Computed values

Calculations on Mo replacing Hf (3-fold site) in ordered Hf2Se0.5S0.5 in #187 (1/16 substitution) with r2SCAN+SOC yield a substitutional energy of 2.28 eV.

With LDA, we obtain for Ag replacing Sn (site 1 of 2) in MgPbS3Sn in #156 (1/8 substitution) a substitutional energy of 0.58 eV.

Calculations on B replacing Ga (site 1 of 2) in Ga4GeN6Zn in #8 (1/12 substitution) with PET-OMat-S (machine-learned potential) yield a substitutional energy of 0.62 eV.

With WC, we obtain for Sr replacing Ba in Ba2InMg6 in #12 (1/8 substitution) (remark: doubtful: it includes the strain energy of another functional's geometry) a substitutional energy of 0.05 eV.